* α-cristobalite SiO2(101) with 4.9 single silanols per nm², reaction La-O-H* + SiCl4 → La-O-SiCl3* + HCl (next cycle's ligand exchange; following O-H* + LaCp3 → O-La(C5H5)2* + CpH and then O-La(C5H5)2* + H2O → O-La(C5H5)(OH)* + CpH and then O-La(C5H5)(OH)* + H2O → O-La(OH)2* + CpH; the grafted La is bonded to two O and two OH of the surface), 1.63 nm² cell: HSE06-D3(BJ)//r2SCAN+rVV10 (remark: not checked against measurements; the starting surface has a lower form) adsorption energy before reaction (negative if bound) -1.40 eV, reaction energy (from the separated reactants to the separated products) -1.11 eV, reaction energy (from the separated reactants to the adsorbed products, before desorption) -1.39 eV, desorption energy of the gaseous product 0.28 eV
* Si(100)-(2×1), with one Cl on each dimer atom, etch step (*Si)2(*SiCl)SiCl + H(g) → (*Si)(*SiCl)SiHCl + *Si• (H• breaking the Si-Si back bond), 1.18 nm² cell: HSE06-D3(BJ)//r2SCAN+rVV10 (remark: not checked against measurements) adsorption energy before reaction (negative if bound) -0.03 eV, reaction energy (from the separated reactants to the product) -0.82 eV
* clean (101̄0) surface of GaN, reaction NH2N(CH3)2(g) → NH2* + N(CH3)2* (dissociative adsorption; NH2 goes to the N atom and N(CH3)2 to the Ga atom) at two bonded surface atoms (bare Ga and bare N), 1.32 nm² surface cell: RPBE//r2SCAN+rVV10 (remark: not checked against measurements) adsorption energy before reaction (negative if bound) -1.05 eV, reaction energy (from the separated reactants to the product) -1.09 eV
* β-Si₃N₄(0001) terminated with 6.0 NH₂ and 6.0 NH groups per nm², reaction N-H* + Ti(OEt)4 → N-Ti(OEt)3* + EtOH (first ligand exchange), 1.50 nm² supercell: HSE06-D3(BJ)//r2SCAN+rVV10 with a ωB97M-V cluster correction (remark: not checked against measurements) adsorption energy before reaction (negative if bound) -1.16 eV, reaction energy (from the separated reactants to the separated products) -0.08 eV, reaction energy (from the separated reactants to the adsorbed products, before desorption) -0.66 eV, desorption energy of the gaseous product 0.58 eV
* bare monoclinic WO3(001), reaction TiCl4 → TiCl3* + Cl* (dissociative adsorption), 1.08 nm² cell: RPBE//r2SCAN+rVV10 (remark: not checked against measurements) adsorption energy before reaction (negative if bound) 0.59 eV, reaction energy (from the separated reactants to the product) 1.02 eV, reaction energy (from the separated reactants to the product, at the best site found) 1.47 eV
* Ge(111), with one H on each top Ge atom, reaction Ge-H* + Si2Cl6 → Ge-Si(SiCl3)Cl2* + HCl (ligand exchange on a hydrogen-ended surface; SiCl3 = trichlorosilyl), 1.25 nm² cell: rev-vdW-DF2//r2SCAN+rVV10 (remark: not checked against measurements) adsorption energy before reaction (negative if bound) -0.32 eV, reaction energy (from the separated reactants to the separated products) 0.30 eV, reaction energy (from the separated reactants to the adsorbed products, before desorption) 0.11 eV, desorption energy of the gaseous product 0.19 eV
* hydroxylated anatase TiO2(001), with 4.7 terminal OH per nm², reaction O-H* + TiCp2Cl2 → O-Ti(C5H5)2Cl* + HCl (first ligand exchange), 1.28 nm² cell: HSE06-D3(BJ)//r2SCAN+rVV10 (remark: not checked against measurements) adsorption energy before reaction (negative if bound) -1.11 eV, reaction energy (from the separated reactants to the separated products) -0.49 eV, reaction energy (from the separated reactants to the adsorbed products, before desorption) -0.82 eV, desorption energy of the gaseous product 0.33 eV
* surface-fluorinated monoclinic ZrO₂(1̄11) (F coverage: 18.0 atoms/nm²), ligand transfer F* + Zn(C2H5)2 → C2H5* + ZnF(C2H5), which hands C2H5 to a top Zr atom (originally bonded to 5 F and 3 O), 1.33 nm² surface cell: rev-vdW-DF2//r2SCAN+rVV10 (remark: not checked against measurements; the starting site has a lower form; the surface is metastable, as it has a lower form) adsorption energy before reaction (negative if bound) -0.40 eV, reaction energy (from the separated reactants to the separated products) 0.99 eV, reaction energy (from the separated reactants to the adsorbed products, before desorption) 0.23 eV, desorption energy of the gaseous product 0.76 eV
* otherwise H-passivated 4H-SiC(0001), reaction H(g) + Cl* → HCl(g) (abstraction by a radical) at a surface Si atom, Si-H at a neighbouring site, 0.98 nm² periodic surface cell: r2SCAN+rVV10 (remark: not checked against measurements) adsorption energy before reaction (negative if bound) -0.02 eV, reaction energy (from the separated reactants to the separated products) 0.26 eV, reaction energy (from the separated reactants to the adsorbed products, before desorption) 0.13 eV, desorption energy of the gaseous product 0.13 eV
* monoclinic HfO₂(1̄11) hydroxylated to 2.3 terminal OH/nm² and 2.3 bridging OH/nm², reaction O-AlMe2* + H2O → O-AlMe(OH)* + CH4 (co-reactant's ligand exchange; following O-H* + AlMe3 → O-AlMe2* + CH4; the grafted Al is bonded to one O and one OH of the surface), 1.31 nm² supercell: HSE06-D3(BJ)//r2SCAN+rVV10 (remark: not checked against measurements) adsorption energy before reaction (negative if bound) -1.34 eV, reaction energy (from the separated reactants to the separated products) -2.18 eV, reaction energy (from the separated reactants to the adsorbed products, before desorption) -2.48 eV, desorption energy of the gaseous product 0.30 eV
* β-ZrF₄ (1̄11) surface, ligand transfer F* + SOCl2 → Cl* + SOFCl, which hands Cl to a top Zr atom (originally bonded to 6 F), 1.80 nm² surface cell: rev-vdW-DF2//r2SCAN+rVV10 (remark: not checked against measurements) adsorption energy before reaction (negative if bound) -0.50 eV, reaction energy (from the separated reactants to the separated products) 0.53 eV, reaction energy (from the separated reactants to the adsorbed products, before desorption) 0.84 eV, reaction energy (from the separated reactants to the separated products, in the surface's lowest form found) 0.31 eV
* hydroxylated β-Ga₂O₃(010) with 5.8 terminal and 5.8 bridging OH/nm², reaction O-H* + Ti(NMe2)4 → O-Ti(NMe2)3* + HNMe2 (first ligand exchange), 1.37 nm² surface cell: ωB97M-V//r2SCAN+rVV10 (remark: not checked against measurements) adsorption energy before reaction (negative if bound) -1.11 eV, reaction energy (from the separated reactants to the separated products) -1.42 eV, reaction energy (from the separated reactants to the separated products, at the best site found) -1.71 eV, reaction energy (from the separated reactants to the adsorbed products, before desorption) -1.81 eV, desorption energy of the gaseous product 0.40 eV